{"compound": "Ca3GaN", "space_group": "Pm-3m", "method": "LDA", "formation energy [eV/atom]": -0.8}
{"compound": "V2TaWGe8", "space_group": "P-1", "method": "optB88-vdW", "formation energy [eV/atom]": 0.1}